LDA on r²SCAN+rVV10 geometries predicts that a substrate-free Hf0.5Zr0.5O2 film 8 cation layers thick, cut parallel to the (-111) plane of the monoclinic P21/c crystal (alternating Hf and Zr planes, 4 O per surface per 44 Å² cell replaced by 2 F each) (remark: not checked against measurements) has a magnitude of the vacuum-level offset between the two faces of 0.00 eV.

r²SCAN on r²SCAN+rVV10 geometries gives a free-standing fluorite (Fm-3m) CeO2(111) slab with 5 cation layers (NH groups replacing surface oxygen one for one, 3 per 51 Å² on each face) (remark: not checked against measurements; sensitive to the arrangement of H) a magnitude of the vacuum-level offset between the two faces of 0.00 eV.

r²SCAN+rVV10 gives a cubic-derived (Fm-3m) ZrO2 (100) film with 6 layers of metal ions and vacuum on both sides (H2O coverage of 2 per 26 Å² on each side) (remark: not checked against measurements; the film left that phase as it relaxed, and what it became depends on the search; sensitive to the arrangement of H) a magnitude of the vacuum-level offset between the two faces of 0.04 eV.

HSE06 on r²SCAN+rVV10 geometries predicts that a free-standing (0001) film of 4 cation layers cut from hexagonal (P-3m1) La2O3 (indexed on a 3.9 × 3.9 × 6.1 Å cell, 2×2 cell, with 1 NH3 taken up on each face per 53 Å² cell) (remark: not checked against measurements; sensitive to the arrangement of H) has a magnitude of the vacuum-level offset between the two faces of 0.00 eV and an IE shift vs. bare film (from bulk E_v, avg. of both faces) of -1.10 eV.